DFT results

CoSi2 (space group Fm-3m), randomly placed Rh atoms on Co sites, 2.9 per 100 lattice sites, or 9% of the Co sites
functional: r2SCAN on PBEsol geometries
density of states at the Fermi level: 0.30 states/(eV atom)

CuAl2 (space group I4/mcm), randomly placed Nb atoms on Al sites, 11.9 per 100 lattice sites, or 18% of the Al sites
functional: r2SCAN on PBEsol geometries
density of states at the Fermi level: 0.39 states/(eV atom)

Cu (space group Fm$\bar{3}$m, #225), randomly distributed Mo_Cu substitutional defects, concentration of 5.8 per 100 lattice sites, magnetic moments initialized parallel
functional: r2SCAN on PBEsol geometries
remark: this functional tends to overestimate metals' moments; relaxed without spin
density of states at the Fermi level: 0.39 states/(eV atom)

NiSi$_2$ (space group Fm$\bar{3}$m, #225), randomly distributed Pt_Ni substitutional defects, 12.1 defects per 100 lattice sites, i.e. 36% of the Ni sublattice
functional: LDA on PBEsol geometries
density of states at the Fermi level: 0.28 states/(eV atom)

HfSi$_2$ (space group Cmcm, #63), free-standing wire, 1.54 nm across and running along [001],, 42 atoms per unit cell, composition Hf$_{14}$Si$_{28}$
functional: PBEsol + non-self-consistent spin-orbit coupling on rescaled r2SCAN geometries
remark: partly reconstructed from the ideal cut
density of states at the Fermi level: 0.318 states/(eV atom)

Rh (space group Fm-3m), randomly placed Ar atoms on Rh sites, 2.9 per 100 lattice sites
functional: r2SCAN on PBEsol geometries
density of states at the Fermi level: 1.2 states/(eV atom)

Al$_3$Sc (space group Pm$\bar{3}$m, #221), randomly distributed Ti_Sc substitutional defects, 12.0 defects per 100 lattice sites, i.e. 48% of the Sc sublattice
functional: r2SCAN on PBEsol geometries
density of states at the Fermi level: 0.34 states/(eV atom)

TiSi2 (space group Fddd), randomly placed S atoms on Si sites, 2.9 per 100 lattice sites, or 4% of the Si sites
functional: LDA on PBEsol geometries
density of states at the Fermi level: 0.32 states/(eV atom)

Ta (space group Im$\bar{3}$m, #229), randomly distributed Mg_Ta substitutional defects, 12.0 defects per 100 lattice sites
functional: r2SCAN on PBEsol geometries
density of states at the Fermi level: 1.0 states/(eV atom)

NiAl (space group Pm-3m), randomly placed Nb atoms on Al sites, 2.8 per 100 lattice sites, or 6% of the Al sites, begun with parallel moments
functional: LDA on PBEsol geometries
density of states at the Fermi level: 0.42 states/(eV atom)

CoSi (space group P2$_1$3, #198), randomly distributed C interstitials, concentration of 3.1 per 100 lattice sites, magnetic moments initialized parallel
functional: PBEsol
remark: the interstitials may not be on their most stable site
density of states at the Fermi level: 0.28 states/(eV atom)

Mo (space group Im$\bar{3}$m, #229), randomly distributed Sn_Mo substitutional defects, 12.0 defects per 100 lattice sites
functional: r2SCAN on PBEsol geometries
density of states at the Fermi level: 0.55 states/(eV atom)